Calculated properties

C5HfTa2V2 [R3m, #160], Si substituting for C (Si_C) (next to 3 Hf and 3 Ta), 1 in 20
functional: OFR2
remark: doubtful: it includes the strain energy of another functional's geometry
substitution energy: 4.33 eV

Ca2Ir2InSn3 [Cm], (010) surface, 10.8 Å film
functional: r2SCAN+D3(BJ)-ATM
work function: 4.05 eV

AgIn4 [I4/mmm, #139], neutral In vacancy (V_In) (next to 4 Ag and 8 In), 25-atom cell, Ag-rich
functional: r2SCAN
defect formation energy: 0.34 eV

Mn2Zn5, (001) film, about 10 Å thick ({11-23} on the underlying hexagonal axes), with Cr for the outermost Mn
functional: r2SCAN
density of states within about 0.2 eV of the Fermi level: 0.459 states/eV per atom
spin polarisation near the Fermi level: -22.83 %
largest spin moment on one atom: 4.045 μB

Mg6Y2Zr(11-20) surface [P6/mmm, #191], 8.9 Å film
functional: WC
calculated band gap: 0.00 eV

C4NbTa2Ti [P4/mmm, #123]
functional: PBEsol
remark: doubtful
density of states within about 0.2 eV of the Fermi level: 0.338 states/eV per atom

LaFI2 [P63/mmc], sheet, 2 layers
functional: BLYP+D3(BJ)
cleavage energy: 0.52 J/m2

HfO6ScTa [P4_2nm, #102], neutral Ta vacancy (V_Ta), 36-atom cell
functional: PBEsol
net spin moment of the cell: 5 μB
largest spin moment on one atom: 0.941 μB

AsGaIn3Sb3(11-20) surface [R3m, #160], 6.7 Å film
functional: r2SCAN+D3(BJ)
electron affinity: 4.45 eV

AlC2Zr5 [P-6m2, #187]
functional: r2SCAN
density of states within about 0.4 eV of the Fermi level: 0.494 states/eV per atom

Al2Ga3NP4 [C2, #5]
functional: GFN1-xTB (tight binding)
volume: 19.9 Å³/atom

Zn6Se5Te [P31m], (10-10) surface, 12.1 Å film
functional: HSE06
electron affinity: 3.43 eV

CrCs2I6In [Fm-3m, #225]
functional: HISS
remark: not the ground state
largest spin moment on one atom: 3.365 μB

Mn2Fe5 [P-1]
functional: MEAM (force field)
bulk modulus: 155 GPa

CuCdAlS3 [Cm], (010) surface, 5.7 Å film
functional: r2SCAN
electron affinity: 4.00 eV

Au3Bi2FrRb2 [R-3m, #166], Ge substituting for Bi (Ge_Bi), 1 in 8
functional: HLE17
remark: doubtful: the moment doesn't fit the electron count, so bands are partly filled on this k-mesh
net spin moment of the cell: 0.750 μB
largest spin moment on one atom: 0.147 μB

beta-Y2Si2O7, Mn substituting for Y, 1 in 6
functional: HSE06
calculated widest gap near the Fermi level: 3.171 eV
calculated gap between filled and empty levels: 3.171 eV
net spin moment of the cell: 4 μB
largest spin moment on one atom: 3.578 μB

Mo3NbS4Se4 [Pmm2, #25], Sb substituting for Se (Sb_Se) (next to 3 Mo), 1 in 8
functional: rev-vdW-DF2
remark: doubtful: it includes the strain energy of another functional's geometry
substitution energy: 1.94 eV

Mo4NbTa3 [P4/mmm, #123], Zr substituting for Ta (Zr_Ta) (site 3 of 3), 1 in 12
functional: HSE06
substitution energy: 0.91 eV

S6SeSn4Te [P3m1, #156]
functional: LDA
remark: doubtful
density of states within about 0.4 eV of the Fermi level: 0.154 states/eV per atom

CdPb2S5Sn2(11-20) surface [R-3m, #166], 4.1 Å film
functional: HSE06
electron affinity: 2.99 eV

CsCu3S2 [P-3m1, #164]
functional: r2SCAN+rVV10
calculated widest gap near the Fermi level: 1.640 eV
calculated gap between filled and empty levels: 1.640 eV

Co2Se3 (cobalt(III) selenide), (0001) slab, about 10 Å thick, with Mn for the outermost Co
functional: HSE06
remark: doubtful: a label or description may not fit the structure that was computed
largest spin moment on one atom: 3.644 μB

AlNiSn [F-43m, #216]
functional: SCAN+rVV10
density of states within about 0.4 eV of the Fermi level: 0.318 states/eV per atom

CdHgMgS3 [P3m1, #156]
functional: HSE06
calculated widest gap near the Fermi level: 1.697 eV
calculated gap between filled and empty levels: 1.697 eV

CsAu2F7 [C2/c], (001) surface, 12.6 Å film
functional: HISS+SOC
ionization energy: 9.80 eV

Co3Mn4Rh [I4/mmm, #139], neutral Co-on-Rh antisite defect (Co_Rh), 32-atom cell
functional: PBEsol
density of states within about 0.4 eV of the Fermi level: 0.877 states/eV per atom
spin polarisation near the Fermi level: 70.53 %
net spin moment of the cell: 64.53 μB
largest spin moment on one atom: 2.812 μB

PtSe5Ta [Cmcm, #63], two-dimensional structure, 1 layer
functional: N12-SX
calculated band gap: 0.00 eV

CuHf3(110) surface [P4/mmm, #123], 11.0 Å film
functional: HSE06
density of states within about 0.2 eV of the Fermi level: 0.896 states/eV per atom

Fe2NiPt(11-20) surface [R-3m, #166], 5.2 Å film
functional: PBEsol+DMFT
largest lasting moment of a d shell in the paramagnet: 2.767 μB
largest instantaneous moment of a d shell: 2.914 μB

AsI6MnTl [P312, #149]
functional: PBEsol
mean electron mass: 0.71 m_e

TaSe2 (tantalum diselenide), S substituting for Se (S_Se) in a sheet, 1 in 24
functional: PBEsol
work function: 5.45 eV